compound & system & functional & remark & stable charge across the gap of Si0.75Ge0.25 [e] \\
\hline
an O vacancy with added 2 H near the interface of SiO2 on Si0.75Ge0.25(110) strained to Si & 0.3 Å into the amorphous SiO2 from interface 1 & DFT (r2SCAN) & one site in one model; shallow levels aren't counted & 0.00 \\